Computed values

With r2SCAN+U, we obtain for Sr2La2CoFeO8 (Pm) an energy of formation of -2.8 eV per atom.

Calculations on BaIn2Te4 (P4/nbm) with r2SCAN+rVV10 yield an energy of formation of -1.0 eV per atom.